First-principles data

Substitutional Be on the Ga site at the Sb-core 30° Shockley partial in GaSb (F-43m) (Burgers vector 1/6⟨112⟩, line along ⟨110⟩, glide plane (111), core structure: glide set, with its core atoms paired along the line, one defect per 17.3 Å of line) was studied in DFT-r2SCAN (remark: this method missed its lab check in Si; includes the potential of a charged line, which depends on the cell), where its defect–dislocation binding energy at E$_{F}$ = E$_{V}$ + 0.09 eV, positive for attraction equals 0.18 eV and its defect–dislocation binding energy at E$_{F}$ = E$_{V}$ + 0.36 eV, positive for attraction equals 0.18 eV. Substitutional Si on the Ga site at the Ga core of a Lomer dislocation in GaP (F-43m) (Burgers vector 1/2⟨110⟩, line along ⟨110⟩, glide plane (001), core structure: 5/7 ring, one defect per 15.4 Å of line) was studied in DFT-r2SCAN (remark: this method missed its lab check in Si; includes the potential of a charged line, which depends on the cell; the crystal between the cell's cores is strongly sheared), where its defect–dislocation binding energy at E$_{F}$ = E$_{V}$ + 0.34 eV, positive for attraction equals 1.13 eV and its defect–dislocation binding energy at E$_{F}$ = E$_{V}$ + 1.14 eV, positive for attraction equals 1.13 eV. Within dielectric-dependent r²SCAN hybrid on r²SCAN geometries, N interstitial at a threading edge dislocation in SiC (P6$_{3}$mc) (4H stacking, [0001] line with b = 1/3⟨11-20⟩, glide on (1-100), lowest-energy reconstruction found for the core, single defect per 10.1 Å length of dislocation) (remark: the same calculation in r2SCAN missed its lab check in Si; the clean core has a lower form, which was corrected for; may not be converged with the cell's size; a better reconstructed core would probably bind less) is found to have a defect–dislocation binding energy for q = 0, positive for attraction of 7.27 eV. Within HSE06 on r²SCAN geometries, C on In's site at the In core of the 90° Shockley partial in InP (F-43m) (Burgers vector 1/6⟨112⟩, line along ⟨110⟩, glide plane (111), core structure: glide set, with the double-period reconstruction, one defect per 16.7 Å of line) (remark: the same calculation in r2SCAN missed its lab check in Si; the core shifts or is rebuilt, so it depends on the defects' spacing; includes the potential of a charged line, which depends on the cell) is found to have an E$_{bind}$ to the dislocation, positive when bound, E$_{F}$ at 64% of E$_{g}$ from the valence band maximum, q$_{core}$ = +2 and q$_{bulk}$ = +1 of 1.53 eV. Within RPBE on PBEsol geometries, Ir_W at a ⟨100⟩-type edge dislocation in W (Im-3m) (b = ⟨100⟩, ξ ∥ ⟨011⟩, (011) glide plane, defect repeated periodically every 8.9 Å along the line) (remark: the same calculation in r2SCAN missed its lab check) is found to have a binding energy to the dislocation (positive = attractive) of 1.89 eV. Within DFT-r2SCAN, H interstitial at the As core of the perfect 60° dislocation in GaAs (F-43m) (Burgers vector 1/2⟨110⟩, line along ⟨110⟩, glide plane (111), core structure: glide set, with a 5/7 ring and a single period, one defect per 16.0 Å of line) (remark: this method missed its lab check in Si; includes the potential of a charged line, which depends on the cell) is found to have a defect–dislocation binding energy at E$_{F}$ = E$_{V}$ + 0.16 eV, positive for attraction of 1.34 eV and a defect–dislocation binding energy at E$_{F}$ = E$_{V}$ + 0.72 eV, positive for attraction of 1.31 eV. Substitutional Fe on the Ag site at the 1/2⟨110⟩ edge dislocation in Ag (Fm-3m) (b = 1/2⟨110⟩, line direction ⟨112⟩, slip plane (111), defect spacing of 9.9 Å along the line) was studied in DFT-PBEsol (remark: the same calculation in r2SCAN missed its lab check), where its binding energy to the dislocation (positive = attractive) equals 0.07 eV. Interstitial Zr at a vacancy Frank partial dislocation in Si (Fd-3m) (Burgers vector 1/3⟨111⟩, line along ⟨110⟩, fault plane (111), core structure: 5/7 ring, with every atom fourfold, one defect per 15.4 Å of line) was studied in HSE06 on r²SCAN geometries (remark: the same calculation in r2SCAN missed its lab check), where its defect–dislocation binding energy at E$_{F}$ = E$_{V}$ + 0.17 eV, positive for attraction equals 1.55 eV and its defect–dislocation binding energy at E$_{F}$ = E$_{V}$ + 0.92 eV, positive for attraction equals 2.12 eV. Within DFT-r2SCAN, Al-site Cu in the core of the 90° Al-core Shockley partial in AlAs (F-43m) (Burgers vector 1/6⟨112⟩, line along ⟨110⟩, glide plane (111), core structure: glide set, with the double-period reconstruction, one defect per 16.1 Å of line) (remark: this method missed its lab check in Si; includes the potential of a charged line, which depends on the cell) is found to have a binding energy to the dislocation (positive = attractive) for a mid-gap Fermi level, charge state +2 at the core and -1 in the bulk of 1.55 eV and a defect–dislocation binding energy for q = +1, positive for attraction of 2.92 eV. Within HSE06 on r²SCAN geometries, N on Se's site at the Se core of the 30° Shockley partial in ZnSe (F-43m) (Burgers vector 1/6⟨112⟩, line along ⟨110⟩, glide plane (111), lowest core structure found, one defect per 16.0 Å of line) (remark: the same calculation in r2SCAN missed its lab check in Si; only the best place tried, as it's hardly bound or is repelled; includes the potential of a charged line, which depends on the cell) is found to have a binding energy to the dislocation (positive = attractive) for a mid-gap Fermi level, charge state +1 at the core and -1 in the bulk of 0.21 eV. Li_i at the 30° Shockley partial in C (Fd-3m) (Burgers vector 1/6⟨112⟩, line along ⟨110⟩, glide plane (111), core structure: glide set, with its core atoms paired along the line, one defect per 10.1 Å of line) was studied in HSE06 on r²SCAN geometries (remark: the same calculation in r2SCAN missed its lab check in Si), where its defect–dislocation binding energy at E$_{F}$ = E$_{V}$ + 0.07 eV, positive for attraction equals 2.78 eV and its defect–dislocation binding energy at E$_{F}$ = E$_{V}$ + 5.13 eV, positive for attraction equals 5.65 eV. Within HSE06 on r²SCAN geometries, the Ga vacancy at the perfect basal screw dislocation in GaN (P6$_{3}$mc) (Burgers vector 1/3⟨11-20⟩, line along ⟨11-20⟩, core structure: shuffle set, in the middle of a six-membered ring, one defect per 12.7 Å of line) (remark: the same calculation in r2SCAN missed its lab check in Si; the core shifts or is rebuilt, so it depends on the defects' spacing) is found to have a binding energy to the dislocation (positive = attractive) for a mid-gap Fermi level, charge state 0 at the core and -1 in the bulk of 3.59 eV, a defect–dislocation binding energy for q = +3, positive for attraction of 4.73 eV, a defect–dislocation binding energy for q = 0, positive for attraction of 3.74 eV, a defect–dislocation binding energy for q = -1, positive for attraction of 3.22 eV, a defect–dislocation binding energy for q = -2, positive for attraction of 2.58 eV and a defect–dislocation binding energy for q = -3, positive for attraction of 2.09 eV.